First-principles data

Within DFT (r2SCAN), an O atom (bonded to 2 In and 1 Ga; 3.04 Å from the defect) at interstitial H (charge -1; as H on metal; nearest metals Zn at 1.6 Å, Zn at 1.7 Å, In at 3.2 Å, In at 3.4 Å and Zn at 3.4 Å) in a-InGaZnO₄ (low density, 5.53 g/cc) (remark: not checked against measurements; a learned potential made the glass; usually not the lowest form at this charge; without the cell's charged background, about 0.2 eV higher per unit of positive charge; with the core hole its sign may differ) is found to have an initial-state O 1s binding-energy shift (relative to its element's mean in the defect-free film) of -0.36 eV and an initial-state O 1s binding-energy shift (relative to the same atom without the defect) of -0.04 eV.
Within transition-state theory on r2SCAN+rVV10, (3-aminopropyl)triethoxysilane adsorbed on methylated amorphous SiO2 (a model of SiOCH), with 2.8 Si-CH3 and 1.4 OH per nm² (1.45 nm² cell) (remark: not checked against measurements; one patch of a glass that a learned potential made; the slab may have a lower form) is found to have a Arrhenius activation energy of molecular desorption (250 °C) of 1.30 eV, a log10 of the prefactor of molecular desorption in s⁻¹ (250 °C) of 20.9, a log10 of the rate constant of molecular desorption in s⁻¹ (150 °C) of 5.4, a log10 of the rate constant of molecular desorption in s⁻¹ (250 °C) of 8.4, a log10 of the rate constant of molecular desorption in s⁻¹ (350 °C) of 10.4 and a log10 of the rate constant of molecular desorption in s⁻¹ (450 °C) of 11.8.